First-principles data

According to r2SCAN, orthorhombic Hg₃PbSTe₃ [Pmm2] has a hole mass (harmonic mean over directions) of 1.435 m_e.

At the sX-LDA level, hexagonal ClHOSr [P6₃mc] (+1.5% biaxial strain in the (11-20) plane) shows a calculated band gap of 5.9 eV.

At the r2SCAN level, tetragonal AgPt₆Sc [P4/mmm] shows a density of states within about 0.2 eV of the Fermi level of 0.905 states/eV per atom.

According to r2SCAN, trigonal AuBiCd₂Sn [P3m1] has a volume of 27 Å³/atom.

According to PBEsol, tetragonal Mg₂N₄SiSn [I4̄] (-2% uniaxial strain along [001]) (remark: without LO-TO splitting) has a highest zone-center phonon frequency of 770 cm-1.

At the BLYP level, monoclinic Ge₃SiTa₄Zr₄ [Pm] shows a calculated band gap of 0.0 eV.

According to r2SCAN, rhombohedral Al₅N₂P₂Sb [R3m] (on the lattice of Ga5N2P2Sb) (remark: doubtful) has a density of states within about 0.2 eV of the Fermi level of 0.161 states/eV per atom.

According to r²SCANh, monoclinic AgGaS₃Zn [Cm] (-1% biaxial strain in the (001) plane) has a calculated band gap of 1.9 eV.

According to PBEsol, tetragonal AlIrRhZn [P4₂22] has an energy relative to the F-43m order of 2.295 meV/atom.

At the BEEF-vdW level, Mo3Rh [Pm-3n] (+0.75% biaxial strain in the (110) plane) shows a calculated band gap of 0.0 eV.

According to LDA, cubic Co₄NbPt [F4̄3m] has a longitudinal speed of sound in a polycrystal of 5.888 km/s, a transverse speed of sound in a polycrystal of 3.099 km/s and an elastic Debye temperature of 455.1 K.

According to PET-OMat-S (machine-learned potential), Fe3Cu4 [R3] (+1.5% biaxial strain in the (10-10) plane) has an energy relative to the unstrained cell of 3.735 meV/atom and a mean in-plane stress, positive in tension of 3.356 GPa.

According to HSE06, hexagonal AuHgSc [P6₃/mmc] has a bulk modulus of 98 GPa.

According to AM05, orthorhombic Al₆CuNi₂Pt₃ [Cmmm] has a density of states within about 0.4 eV of the Fermi level of 0.351 states/eV per atom.

At the r²SCAN-L level, tetragonal Bi₂Ni₉Zn [P4/mmm] shows a net magnetic moment of 0.1 μB/atom.

According to LDA, Pt3PdTe8 [R-3m] (remark: doubtful: it includes the strain energy of another functional's geometry) has a formation energy of -0.3 eV/atom.